Q: What does hybrid DFT (HSE06) give for a B–vacancy defect pair (B_Ga–Va_Ga) in zinc blende GaAs (charge 0, spin 3/2, about Cs symmetry, nucleus: As with 1 B at 2.16 Å and 3 Ga at 2.49 Å, 3.47 Å from the atom with the most spin) (remark: the ground state is unsure; the isotropic part lacks core polarization; in a test radical the isotropic part was over 25% off the all-electron value)?
A: The A_iso(⁷⁵As) is 24.2 MHz and the ⁷⁵As anisotropic HFCC (A∥ − A_iso)/2 is 5.57 MHz.